Computed values

r²SCAN gives ordered CdS0.5Se0.5 [P-4m2, no. 115] ((110) in-plane biaxial strain of +4.5%, no out-of-plane cell relaxation) a mean distance to the closest neighbouring atom of 2.661 Å, a minimum first-shell distance around Cd of 2.641 Å and a maximum first-shell bond length around cadmium of 2.722 Å.
r²SCAN gives AlY3N4 [R3m, no. 160] (constrained to the In3AlN4 lattice) a mean distance to the closest neighbouring atom of 2.039 Å and an average nearest-neighbor distance at the 4-coordinate Y site of 2.148 Å.